First-principles data

formula; space group; system; functional; ideal tensile strength [GPa]; strain at ultimate tensile strength (UTS) [%]
Ga₂IrLi; Fm-3m; along: 1 1 1; r²SCAN; 11.7; 12